formula; symmetry; system; theory; remark; result
AlCaZn3; No. 107; -; HSEsol; -; computed bandgap energy 0.00 eV
Sc2CoAl4Ge2; I4/mmm; -; PET-OMat-S (machine-learned potential); -; K_0 91 GPa
AuPd4Sc; No. 65; -; MVS; -; DOS within ~0.2 eV of E_F 0.326 states/eV per atom
PtRh; No. 166; -; PBEsol+DMFT; -; "largest screened d-shell local moment in the paramagnetic phase 0.205 μ_B; maximum instantaneous local moment of a d shell 1.319 μ_B; quasiparticle mass renormalisation 1.157"
IrMn5; No. 189; (10-10) facet, 15.1 Å film; LDA; -; computed bandgap energy 0.00 eV
CN6Ta5W2; No. 156; -; vdW-DF3-opt2; doubtful: it includes the strain energy of another functional's geometry; E_f -0.93 eV/atom
WTi2VC4; -; (11-20) film, about 8 Å thick, with Hf for the outermost Ti; SOGGA; -; DOS within ~0.2 eV of E_F 0.370 states/eV per atom
AlCu6Ti; No. 25; Si_Al defect, 1 in 4; SG4; -; DOS within ~0.4 eV of E_F 0.473 states/eV per atom
InO3Sc; No. 160; (11-20) facet, 5.1 Å film; HSE06; -; computed bandgap energy 3.35 eV
Mg5Sc3; No. 65; Vac_Sc^0 defect (8-fold site), 32-atom cell; v2-sregTM; -; DOS within ~0.4 eV of E_F 0.895 states/eV per atom
Hf2InPd3; No. 164; Cd_In defect, 1 in 6; r2SCAN+SOC; -; DOS within ~0.4 eV of E_F 0.572 states/eV per atom
Cu3Pd2Y2; No. 12; (100) facet, 8.9 Å film; SG4; -; DOS within ~0.2 eV of E_F 0.544 states/eV per atom
GaRh2V; No. 123; Ga_Rh^0 defect, 32-atom cell, from the pure elements; MACE-MPA-0 (machine-learned potential); -; energy of formation 0.79 eV
Al3CuLa3Pd2; No. 189; -; HSE06; -; computed bandgap energy 0.00 eV
GaNi4Sc; No. 216; Vac_Ga^0 defect, 24-atom cell; SCAN; -; DOS within ~0.4 eV of E_F 0.751 states/eV per atom
ordered Mg0.5Cd0.5S; No. 115; -; evGW0@r2SCAN; -; "computed largest gap near E_F 3.559 eV; computed HOMO-LUMO energy gap ΔE_HL 3.559 eV"